DFT results

Ti6Si2B in P-62m / r²SCAN / magnetic moment: 0.0 μB/atom
Sr2Pt2Sn in Fdd2, neutral Sr monovacancy / r²SCAN / change of the net moment by a vacancy: 0.00 μB
Li2HfO3 in C2/m / HSE06 / calculated least direct gap: 6.28 eV
RaTaSe3 in P6_3/mmc, (11-20) facet / r²SCAN+rVV10 / work function: 3.8 eV
Bi2O2(SO4) in P21/c / r²SCAN / magnetic moment: 0.0 μB/atom
GaOsO4 in I4_1md / r²SCAN (remark: without spin-orbit coupling) / calculated band gap: 0.0 eV
Ag2In2Te3S in C2, neutral Ag vacancy / r²SCAN+rVV10 / change of the net moment by a vacancy: 0.00 μB
SrYCuTe3 in Cmcm / r²SCAN+rVV10 (remark: another defect is cheaper) / energy of the cheapest swap of two unlike atoms: 1.22 eV
Ag2BeSnSe4 in I-42m / r²SCAN / formation energy: -0.4 eV/atom
YPdPb in P-62m / r²SCAN / magnetic moment: 0.0 μB/atom
In2Sb2Te5 in P-3m1 / rev-vdW-DF2 / formation energy: -0.2 eV/atom
Sc2SnTe4 in R-3m / r²SCAN / magnetic moment: 0.0 μB/atom
ErCuS2 in Pnma / r²SCAN+rVV10 / formation energy: -1.6 eV/atom
W9C4 in R32 / r²SCAN / magnetic moment: 0.0 μB/atom
HfB12 in Fm-3m, (331) facet / r²SCAN+rVV10 / surface energy: 3.0 J/m2
YTa2N4 in Cmcm / r²SCAN / formation energy: -1.6 eV/atom